Task: estimate the DFT (r2SCAN) result for an O atom (bonded to 2 In and 2 Zn; 2.99 Å from the defect) at an O vacancy holding one H (charge -1; as H on metal; the missing O was bonded to 3 In and 1 Zn; nearest metals In at 1.6 Å, In at 2.0 Å, Zn at 2.3 Å, In at 2.7 Å and In at 3.6 Å) in In-Zn-O in the amorphous phase (In:Zn at. ratio 1:3) (remark: not checked against measurements; a learned potential made the glass; it may ionize in a larger cell; metals trap two of the electrons, and in HSE06 such forms are almost never as stable as charge +1; without the cell's charged background, about 0.2 eV higher per unit of positive charge; with the core hole its sign may differ).
Answer: initial-state O 1s binding-energy shift (relative to its element's mean in the defect-free film) -0.11 eV and initial-state O 1s binding-energy shift (relative to the same atom without the defect) -0.07 eV

Task: estimate the r2SCAN on HSE06 geometries result for the Crᵢ–Zn_Si center in Si-I (charge 0, spin 2, about Cs symmetry, nucleus: Cr with 1 Zn at 2.45 Å and 9 Si at 2.54 to 2.84 Å, part of the defect and with the most spin).
Answer: net spin on the atom (in its Voronoi cell) 3.488 electrons

Task: estimate the HISS + one-dimensional multiphonon theory with HSE06 coupling result for the Hᵢ–Si_Hf center in monoclinic HfO₂ (P2₁/c, #14) (μ_tot(q = 0) = 1 μB, μ_tot(q = -1) = 0 μB) (remark: one charge is never the lowest (negative U); one vibration describes it poorly; such values missed their lab check badly, and real capture can be far faster).
Answer: direct multiphonon capture cross-section at 300 K (electron capture at charge 0) 3.3e-16 cm²

Q: What does HSE06 ΔSCF give for an O atom (bonded to 2 Zn at 1.92 to 2.12 Å and 1 In at 2.12 Å; 5.1 Å from the defect's centre; 2.5 Å into the amorphous InGaZn4O7 from the interface) at N on O's site with added H (charge 0; 6.8 Å into the amorphous InGaZn4O7 from the interface) in a stack of a-HfO₂/a-InGaZn₄O₇ stack (remark: atoms' shifts narrowly missed their lab check; one small model of the interface)?
A: The core-level O 1s binding-energy shift (relative to the mean line inside the amorphous InGaZn4O7 without the defect) is -0.47 eV.

Task: estimate the hybrid DFT (HSE06) result for a near-interface V_In in a pseudomorphic In₀.₅Ga₀.₅As/InP(001) heterostructure (interface 1, 6.7 Å into InP, 4×P coordination) (remark: one site in one model; a metastable level; the defect moves or rebonds away from this site; this method missed its lab check).
Answer: vertical level above valence band of In0.5Ga0.5As (charge +3 to +2) 0.73 eV, relaxation energy after the vertical transition (charge +3 to +2) 0.51 eV and mass-weighted displacement ΔQ between the charge states (+3/+2) 9.5 amu^½ Å

Task: estimate the RPBE//rev-vdW-DF2 result for the reaction Al(N(CH3)2)3* → Al(N(CH3)2)2* + N(CH3)2* on Al-terminated θ-CuAl2(001) precovered with 2.2 dmap per nm² (1.83 nm² cell, dmap: 1-dimethylamino-2-propoxide) (remark: the layer rearranges into a higher form than its reference, and a lower one may exist; the surface itself rearranges; the reactant is unbound in this method, so this means little).
Answer: activation barrier from the adsorbed reactant 1.20 eV

Task: estimate the r2SCAN+rVV10 result for bis(cyclopentadienyl)magnesium adsorbed on a bare Al(111) slab (adsorbed as the whole molecule, 0.91 per square nanometre).
Answer: shortest nonbonded distance from adsorbate C to surface Al 3.34 Å and largest change in Mg-C bond length on adsorption 0.016 Å

Task: estimate the DFT (r2SCAN) result for an O atom (bonded to 2 In and 1 Ga; 3.09 Å from the defect) at an O vacancy (charge +2; the missing O was bonded to 2 In and 1 Ga; nearest metals Ga at 2.0 Å, In at 2.4 Å, In at 2.4 Å, Zn at 3.1 Å and Ga at 3.3 Å) in a-In–Ga–Zn–O with cation ratio In:Ga:Zn = 2:1:2 (remark: such values missed their lab check; a learned potential made the glass).
Answer: quadrupole coupling C_Q of ¹⁷O 5.09 MHz and field-gradient asymmetry η 0.47

Task: estimate the optB88-vdW//rev-vdW-DF2 result for the dissociation of adsorbed Si₂Cl₆ into adsorbed SiCl₂SiCl₃ and adsorbed Cl on the Si-terminated (011) surface of IrSi (b < a < c setting) precovered with 5.1 F per nm² (slab cell with a surface area of 1.57 nm²) (remark: the same calculation in rev-vdW-DF2 missed its lab check on clean surfaces' barriers; the saddle has no imaginary mode on a rigid slab).
Answer: activation barrier from the adsorbed reactant 1.48 eV and energy of the transition state relative to the gas-phase reactant 0.72 eV

Task: estimate the B3LYP-D4/C-PCM result for the second transition state in the aqueous cleavage of the Si-C bond of SiF3-CH2F (a cluster model of a low-k film, as made or after a plasma) by HF (3 further explicit waters, etchant at 1 mol/L, associative path; at this point: Si-C breaks and H transfer).
Answer: Si-C distance (bond to the leaving group) 2.289 Å and magnitude of the imaginary frequency 1331 cm-1

Q: What does TASK on r2SCAN+rVV10 geometries give for a shorted capacitor of wurtzite Al0.67Sc0.33N (0001) on Mo(110) and under Ti-ended TiN(111) (8 cation planes thick, ordered alloy with zigzag chains of the rarer cation, bcc Mo and rock-salt TiN strained to fit the film, abrupt single-domain model, at the top electrode) (remark: the same calculation in r2SCAN+rVV10 missed its lab check; the top electrode is strained by up to 5.6%; includes any change in the interface's bonding)?
A: The change in the electron barrier on polarization switching (pointing away from the electrode minus toward it) is -1.22 eV.

Task: estimate the r2SCAN+rVV10 result for polar orthorhombic (Pca21) ZrO2 with Al on 6.25% of the cation sites, Si on 3.12% of the cation sites and compensating vacancies on 1.56% of the O sites (stress-free, one quasi-random Zr29Al2SiO63 cell, uniform polarization reversal through the tetragonal structure) (remark: not checked against measurements; the polar phase is strongly distorted; the reversed state isn't stable).
Answer: barrier to reach the tetragonal phase 3.2 meV per formula unit

Task: estimate the r2SCAN+rVV10 result for the etch step (*Ge)2(*SiCl)GeCl → the surface without it + GeCl2(g) (GeCl2 leaving, with its neighbour's Cl; once the site has reacted with 1 Cl2) on bare Si0.5Ge0.5(100), with buckled dimers (p(2×2)) (1.22 nm² cell) (remark: not checked against measurements; one random arrangement of the alloy; other bonds change too).
Answer: reaction energy (to the separated products, at the best site found) 4.62 eV

Q: What does r2SCAN+rVV10 give for the reaction O-Fe(iPr-amd)* + H2O + H2O → O-Fe(OH)* + HiPr-amd + H2O (co-reactant's ligand exchange; following O-H* + Fe(iPr-amd)2 → O-Fe(iPr-amd)* + HiPr-amd; the grafted Fe is bonded to one O and one OH of the surface; iPr-amd = N,N'-diisopropylacetamidinato) on SiO₂(101) surface (α-cristobalite) bearing 4.9 OH/nm² as single silanols (in-plane supercell area 1.63 nm²)?
A: The Fe-N distance at the transition state (a bond that the reaction breaks, longer of two) is 2.33 Å and the lower bound on the transition state's imaginary frequency is 1003 cm-1.

Q: What does rev-vdW-DF2 give for a bilayer of HfSSe (Se-Hf-S from the bottom) on ZrS2 sliding from AbC AcB to AbC BaC stacking (sites lettered from the bottom, anions in capitals, strained to a common lattice) (remark: not checked against measurements)?
A: The lattice constant is 3.667 Å, the change in the electrostatic potential step (vacuum above minus below) is -133.2 mV and the switchable 2D polarization (half the magnitude of the change in the vertical dipole per area) is 0.590 pC/m.

Q: What does r2SCAN+rVV10 give for a c-ZrO₂ (110) slab in vacuum (Fm-3m, 8 cation layers) (H₂O adsorbed on both faces, 3 per 36 Å² on each) (remark: not checked against measurements; the film left that phase as it relaxed, and what it became depends on the search; some molecules are loosely bound and turn easily; sensitive to the arrangement of H)?
A: The spacing between cation layers 7 and 8 (counted from the face with the higher vacuum level) is 1.667 Å.